DFT results

HSE06 on r2SCAN+rVV10 geometries gives a vacuum-separated Hf0.5Zr0.5O2 (100) slab containing 6 cation planes and constructed from the antipolar orthorhombic structure (space group Pbca) (orientation referred to a 10.0 Å × 5.2 Å × 5.1 Å cell, cation planes alternately Hf and Zr, peroxide formed by adding 2 O per 27 Å² to each face) (remark: not checked against measurements; the k-mesh can miss a band edge) an electron affinity (from the bulk band edge, mean of both faces) of 4.88 eV. one-shot HSE06 on r2SCAN+rVV10 orbitals and geometries gives an isolated slab with 8 metal-atom layers built from bulk ferroelectric Pca21 ZrO2 in the (110) orientation (polar axis: c, surface substitution: one O by 2 F, substitutions per face: 3, cell area: 37 Å²) (remark: not checked against measurements; it may have no barrier to the lower form; only metastable; the k-mesh can miss a band edge) an electron affinity (from the bulk band edge, mean of both faces) of 4.87 eV. one-shot HSE06 on r2SCAN+rVV10 orbitals and geometries predicts that a c-HfO2 (100) slab in vacuum (Fm-3m, 6 cation layers) (H2O coverage of 2 per 25 Å² on each side) (remark: not checked against measurements; the lowest empty level may be a vacuum state; the film left that phase as it relaxed, and what it became depends on the search; sensitive to the arrangement of H; the k-mesh can miss a band edge) has an electron affinity (face with the higher vacuum level) of 1.78 eV, an electron affinity (face with the lower vacuum level) of 0.56 eV and a computed band gap (counting any surface states) of 5.6 eV. r2SCAN+rVV10 predicts that a free-standing 8-cation-layer (11-20) slab of hexagonal P-3m1 La2O3 (Miller indices referred to a 3.9 × 3.9 × 6.1 Å cell, 4 H2O adsorbed per 41 Å² surface cell on each side) (remark: not checked against measurements; some molecules are loosely bound and turn easily; sensitive to the arrangement of H; the k-mesh can miss a band edge) has an electron affinity (from the bulk band edge, face with the higher vacuum level) of 1.42 eV and an electron affinity (from the bulk band edge, face with the lower vacuum level) of 1.23 eV.